First-principles data

With r2SCAN+rVV10, we obtain for the 121Sb Mössbauer spectrum of Sn4Sb3Se (No. 65) a mean IS (vs. InSb) of -0.98 mm/s.